DFT results

DFT (PBE) predicts that NbMoO4 in Cmmm has a density of 6.046 g/cm³, a mean distance to the nearest neighbour of 2.009 Å, a lattice constant a of 6.993 Å, a lattice constant b of 7.031 Å, a lattice constant c of 2.825 Å and a mean distance from the Nb site to its 6 nearest neighbours of 2.054 Å. DFT (PBEsol) predicts that Pb₃C₂Ge in P3m1 has a density of 8.874 g/cm³, a mean distance to the nearest neighbour of 2.363 Å, a lattice constant a of 3.909 Å, a lattice constant c of 10.16 Å and a mean distance from the Pb site to its first shell of neighbours of 2.343 Å.